Calculated properties

mBEEF gives V_Pt^{0} in Cu3Au-type MgPt3 (32-site supercell) a DOS near EF (about ±0.4 eV) of 0.740 states/eV per atom.

DFT-LDA predicts that ZrNbSb (Fmmm) has a DOS near EF (about ±0.4 eV) of 0.573 states/eV per atom.

HSE predicts that F_i^{0} in RbSbTe2 (R-3m) (28-atom simulation cell, with respect to the elemental phases) (remark: doubtful: it includes the strain energy of another functional's geometry) has a ΔEf of -2.33 eV.

PET-OMat-S (machine-learned potential) gives CdCoO2 (P4/mmm) a bulk elastic modulus of 143 GPa.

GGA-PBEsol gives V_Sc^{0} (site 3 of 3) in Sc5CuZn4 (P4/mmm) (40-atom simulation cell, with respect to the elemental phases) a ΔEf of 2.01 eV.

WC predicts that the Cd2SnS2Se (11-20) surface (P3m1) (t_film = 5.9 Å) (remark: doubtful: it includes the strain energy of another functional's geometry) has an E_surf of 0.64 J/m^2.

HSE predicts that the (100) surface of Ag2Al (P4/nmm) (8.6 Å film) has a calculated E_gap of 0.00 eV.

GGA-PBEsol gives the (11-20) surface of CsSnSbBr6 (P312) (3.7 Å film) an average nearest-neighbor distance ⟨dNN⟩ of 2.761 Å, a z_max − z_min of the slab's atomic positions of 3.848 Å and a shortest interatomic distance d_min of 2.639 Å.

DFT-LDA predicts that the (001) surface of Sr2ZnO3 (C2/c) (11.8 Å film) has a conduction band minimum below the vacuum level of 2.73 eV.

HSE predicts that Ti3Bi (I4/mcm) (remark: doubtful: it includes the strain energy of another functional's geometry) has an E_form of -0.13 eV per atom.

GGA-PBEsol gives H_i^{0} in cesium octahydrotriborate (Cmcm) (72-atom simulation cell, with respect to the elemental phases) a ΔEf of 2.17 eV.

PET-OMat-S (machine-learned potential) predicts that V_Ta^{0} (4-fold site) in KTO (C2/c) (40-atom simulation cell, with respect to the elemental phases) has a ΔEf of 10.61 eV.

GGA-PBEsol predicts that V_Ir^{0} (next to 8 Al, 2 Co and 4 Ir) in IrRhCoAl3 (Pmm2) (48-site supercell) has a DOS near EF (about ±0.4 eV) of 0.335 states/eV per atom and a largest local spin magnetic moment μ_spin of 0.000 μB.

GGA-PBEsol gives I_Se in Rh2AgSe4 (I41/amd) (1 of 16 replaced) a DOS near EF (about ±0.4 eV) of 0.452 states/eV per atom.

r2SCAN+rVV10 predicts that Sr2Mg2SiSn (P21/m) has a cell volume per atom of 27.7 Å³ per atom.

r²SCAN predicts that the (010) surface of CsInBr3 (P-1) (7.5 Å film) has an ionization potential (IP) of 5.90 eV.